First-principles data

compound & space group & system & theory & formation energy [eV per atom] \\
\hline
Cd$_{2}$ZnHgS$_{4}$ & #6 & 1/1 superlattice & PET-OMat-S (machine-learned potential) & -0.54 \\